First-principles data

Within DFT (r2SCAN), WSi (#198) is found to have an E_form of the lowest-energy stoichiometric antisite pair of 2.43 eV.

Within DFT (r2SCAN), Mn₆GeSi (#123) is found to have an E_form of the lowest-energy stoichiometric antisite pair of 0.05 eV.

Within r²SCAN+rVV10, Ca₄CuGa₃ (#25) is found to have an E_form of the lowest-energy stoichiometric antisite pair of -0.06 eV.

Within DFT (r2SCAN), ScAuIn (#216) (elements: metals) is found to have an E_form of the lowest-energy stoichiometric antisite pair of 1.36 eV.

Within DFT (r2SCAN), Ag₉GaSe₆ (#198) is found to have an E_form of the lowest-energy stoichiometric antisite pair of 1.95 eV.

Within r²SCAN+rVV10, NaSbTe2 (R-3m) is found to have an E_form of the lowest-energy stoichiometric antisite pair of 0.34 eV.

Mg₂ZnAs₂ (#156) was studied in DFT (r2SCAN), where its E_form of the lowest-energy stoichiometric antisite pair equals 0.08 eV.

Ba₂Ag₂Te₃ (#12) was studied in DFT (r2SCAN) (remark: another defect is cheaper), where its E_form of the lowest-energy stoichiometric antisite pair equals 1.43 eV.

Within DFT (r2SCAN), Mn₄FeAl₅ (#123) is found to have an E_form of the lowest-energy stoichiometric antisite pair of -0.22 eV.

V2FeB2 (P4/mbm) was studied in DFT (r2SCAN), where its E_form of the lowest-energy stoichiometric antisite pair equals 1.26 eV.

AgPtTe4 (P2/m) was studied in DFT (r2SCAN), where its E_form of the lowest-energy stoichiometric antisite pair equals 0.15 eV.

SrMg2N2 (P-3m1) was studied in DFT (r2SCAN), where its E_form of the lowest-energy stoichiometric antisite pair equals 2.75 eV.

Fe₃Al₁₃ (#161) was studied in DFT (r2SCAN), where its E_form of the lowest-energy stoichiometric antisite pair equals 0.99 eV.

B20 ruthenium monosilicide (elements: metals) was studied in DFT (r2SCAN), where its E_form of the lowest-energy stoichiometric antisite pair equals 2.71 eV.

W₂MnB₂ (#127) was studied in DFT (r2SCAN), where its E_form of the lowest-energy stoichiometric antisite pair equals 1.34 eV.

Within DFT (r2SCAN), HfPtGe (#62) (elements: metals) is found to have an E_form of the lowest-energy stoichiometric antisite pair of 2.38 eV.

alpha-Ta5Si3 (I4/mcm) was studied in DFT (r2SCAN), where its E_form of the lowest-energy stoichiometric antisite pair equals 4.44 eV.

Rh₂AuSn₄ (#166) was studied in DFT (r2SCAN), where its E_form of the lowest-energy stoichiometric antisite pair equals 0.39 eV.

Within r²SCAN+rVV10, CuGaTeSe (I212121) is found to have an E_form of the lowest-energy stoichiometric antisite pair of 0.85 eV.

Within DFT (r2SCAN), NbSi (#63) is found to have an E_form of the lowest-energy stoichiometric antisite pair of 4.29 eV.

La4Pt3Te (P63/mmc) was studied in DFT (r2SCAN), where its E_form of the lowest-energy stoichiometric antisite pair equals 1.84 eV.

Within DFT (r2SCAN), Co3Ga (P63/mmc) is found to have an E_form of the lowest-energy stoichiometric antisite pair of 0.04 eV.

Within DFT (r2SCAN), LaCuZnP₂ (#156) is found to have an E_form of the lowest-energy stoichiometric antisite pair of -0.01 eV.

Within DFT (r2SCAN), BaYCuTe₃ (#63) (remark: another defect is cheaper) is found to have an E_form of the lowest-energy stoichiometric antisite pair of 2.01 eV.